Calculated properties

| Formula | Symmetry | Theory | Result |
|---|---|---|---|
| orthorhombic TlY2PuO8 | Cmmm | HSE06 | calculated E_gap 2.87 eV |
| monoclinic Y3NiGe3 | C2/m | r2SCAN | n(Ge 4p) per atom summed over filled states 3.0; EF-referenced center of mass of the occupied Ge 4p partial DOS -2.69 eV |